{"formula": "tetragonal gallium phosphate (GaPO4)", "sg": "I-4", "xc": "r²SCAN", "electron density of states mass [m_e]": 0.55, "effective density of conduction states at 300 K [per cm³]": 1e+19, "distance to the next conduction band [eV]": 3.71, "hole mass [m_e]": 9.1, "hole density of states mass [m_e]": 19, "effective density of valence states at 300 K [per cm³]": 2e+21}
{"formula": "K2Sn3Br8", "sg": "C2/m", "xc": "r2SCAN+rVV10", "electron density of states mass [m_e]": 0.61, "effective density of conduction states at 300 K [per cm³]": 1.2e+19, "distance to the next conduction band [eV]": 0.68, "hole mass [m_e]": 3.4, "hole density of states mass [m_e]": 7.5, "effective density of valence states at 300 K [per cm³]": 5.1e+20}
{"formula": "monoclinic C13H14Br2Ti", "sg": "C2/c", "xc": "r2SCAN+rVV10", "electron density of states mass [m_e]": 11, "effective density of conduction states at 300 K [per cm³]": 9.4e+20, "distance to the next conduction band [eV]": 0.00, "hole mass [m_e]": 4.3, "hole density of states mass [m_e]": 4.8, "effective density of valence states at 300 K [per cm³]": 2.7e+20}
{"formula": "monoclinic AgSrSbTe3", "sg": "P2_1/m", "xc": "r2SCAN+rVV10", "electron density of states mass [m_e]": 0.58, "effective density of conduction states at 300 K [per cm³]": 1.1e+19, "distance to the next conduction band [eV]": 0.27, "hole mass [m_e]": 0.84, "hole density of states mass [m_e]": 2.3, "effective density of valence states at 300 K [per cm³]": 8.6e+19}
{"formula": "Cs2MnO4", "sg": "Cc", "xc": "r2SCAN+U", "electron density of states mass [m_e]": 8.8, "effective density of conduction states at 300 K [per cm³]": 6.5e+20, "distance to the next conduction band of its spin [eV]": 0.00, "distance to the conduction bottom of the other spin [eV]": 0.88, "hole mass [m_e]": 14, "hole density of states mass [m_e]": 11}
{"formula": "tetragonal CdMgGe2P4", "sg": "I-4", "xc": "r²SCAN", "electron density of states mass [m_e]": 1.4, "effective density of conduction states at 300 K [per cm³]": 4.2e+19, "distance to the next conduction band [eV]": 0.00, "hole mass [m_e]": 0.50, "hole density of states mass [m_e]": 0.53, "effective density of valence states at 300 K [per cm³]": 9.7e+18}
{"formula": "trigonal UGaKBr6", "sg": "P-31c", "xc": "r2SCAN+U", "electron density of states mass [m_e]": 16, "effective density of conduction states at 300 K [per cm³]": 1.6e+21, "distance to the next conduction band of its spin [eV]": 0.00, "distance to the conduction bottom of the other spin [eV]": 0.98, "hole mass [m_e]": 5.3, "hole density of states mass [m_e]": 4.8}
{"formula": "monoclinic CdLiRbO2", "sg": "C2/m", "xc": "r²SCAN", "electron density of states mass [m_e]": 0.38, "effective density of conduction states at 300 K [per cm³]": 6e+18, "distance to the next conduction band [eV]": 1.91, "hole mass [m_e]": 2.5, "hole density of states mass [m_e]": 3.5, "effective density of valence states at 300 K [per cm³]": 1.7e+20}
{"formula": "trigonal MgLaKBr6", "sg": "P-31c", "xc": "r2SCAN+rVV10", "electron density of states mass [m_e]": 48, "effective density of conduction states at 300 K [per cm³]": 8.5e+21, "distance to the next conduction band [eV]": 0.00, "hole mass [m_e]": 5.4, "hole density of states mass [m_e]": 14, "effective density of valence states at 300 K [per cm³]": 1.2e+21}
{"formula": "monoclinic NpPb2Cs2S6", "sg": "C2/m", "xc": "r2SCAN+rVV10", "electron density of states mass [m_e]": 8.6, "effective density of conduction states at 300 K [per cm³]": 6.3e+20, "distance to the next conduction band of its spin [eV]": 0.01, "hole mass [m_e]": 1.2, "hole density of states mass [m_e]": 1.8, "effective density of valence states at 300 K [per cm³]": 5.8e+19}
{"formula": "monoclinic In2Cu2SiS6", "sg": "Cc", "xc": "r²SCAN", "electron density of states mass [m_e]": 0.23, "effective density of conduction states at 300 K [per cm³]": 2.7e+18, "distance to the next conduction band [eV]": 0.75, "hole mass [m_e]": 2.0, "hole density of states mass [m_e]": 2.1, "effective density of valence states at 300 K [per cm³]": 7.6e+19}
{"formula": "tetragonal PbSr2Cl6", "sg": "P4_2/mnm", "xc": "r2SCAN+rVV10", "electron density of states mass [m_e]": 11, "effective density of conduction states at 300 K [per cm³]": 9.1e+20, "distance to the next conduction band [eV]": 0.00, "hole mass [m_e]": 2.2, "hole density of states mass [m_e]": 7.3, "effective density of valence states at 300 K [per cm³]": 5e+20}
{"formula": "monoclinic CeTl2GeS4", "sg": "P2/m", "xc": "r2SCAN+rVV10", "electron density of states mass [m_e]": 16, "effective density of conduction states at 300 K [per cm³]": 1.6e+21, "distance to the next conduction band [eV]": 0.00, "hole mass [m_e]": 0.51, "hole density of states mass [m_e]": 0.73, "effective density of valence states at 300 K [per cm³]": 1.6e+19}
{"formula": "orthorhombic Sb4Se3S3", "sg": "Pmc2_1", "xc": "r2SCAN+rVV10", "electron density of states mass [m_e]": 1.1, "effective density of conduction states at 300 K [per cm³]": 2.9e+19, "distance to the next conduction band [eV]": 0.00, "hole mass [m_e]": 1.3, "hole density of states mass [m_e]": 3.2, "effective density of valence states at 300 K [per cm³]": 1.4e+20}
{"formula": "monoclinic Pm2PrRb3S6", "sg": "C2/m", "xc": "r2SCAN+rVV10", "electron density of states mass [m_e]": 1.4, "effective density of conduction states at 300 K [per cm³]": 4e+19, "distance to the next conduction band [eV]": 0.45, "hole mass [m_e]": 0.99, "hole density of states mass [m_e]": 1.8, "effective density of valence states at 300 K [per cm³]": 6.1e+19}
{"formula": "monoclinic UCsCl4", "sg": "C2/c", "xc": "r2SCAN+U", "electron density of states mass [m_e]": 2.8, "effective density of conduction states at 300 K [per cm³]": 1.2e+20, "distance to the next conduction band of its spin [eV]": 1.29, "distance to the conduction bottom of the other spin [eV]": 1.08, "hole mass [m_e]": 0.50, "hole density of states mass [m_e]": 2.0}